Task: estimate the r²SCAN result for V2CoPd in P4/mmm.
Answer: mean Bader charge (V) 0.88 e, mean Bader charge (Co) -0.87 e and mean Bader charge (Pd) -0.89 e

Task: estimate the r2SCAN+rVV10 result for La4Bi2PN2 in C2/m.
Answer: electrons per atom (filled shells, La 5d) 1.8, band centre from the Fermi level (filled shells, La 5d) -2.35 eV, electrons per atom (filled shells, La 4f) 0.2, band centre from the Fermi level (filled shells, La 4f) -1.42 eV, electrons per atom (filled shells, Bi 6s) 1.7 and band centre from the Fermi level (filled shells, Bi 6s) -10.24 eV